Calculated properties

Calculations on a free-standing (011) slab of polar orthorhombic (Pca21) ZrO2 with 8 cation layers (top and bottom surfaces each with 1 adsorbed HF per 38 Å² cell, polar direction c) with r2SCAN+rVV10 (remark: not checked against measurements; it may have no barrier to the lower form; only metastable) yield a change from the bulk in the spacing between cation layers 7 and 8 (counted from the polarization's positive face) of -11.3 %.
With r2SCAN+rVV10, we obtain for a free-standing (101) slab of polar orthorhombic (Pca21) HfO2 with 8 cation layers (polar axis c, in-plane lattice relaxed, with areas as cut, with 1 × (OH⁻ added on the positive face and H⁺ added on the negative face) per 36 Å² cell) (remark: not checked against measurements) a change from the bulk in the spacing between cation layers 7 and 8 (counted from the polarization's positive face) of -10.0 %.
Calculations on a free-standing (100) slab of polar orthorhombic (Pca21) Hf0.5Zr0.5O2 with 8 cation layers (polar c axis, alternating Hf/Zr planes, 2 × (O → 2 F) per 26 Å² surface cell on each side) with r2SCAN+rVV10 (remark: not checked against measurements) yield a change from the bulk in the spacing between cation layers 7 and 8 (counted from the polarization's positive face) of 1.1 %.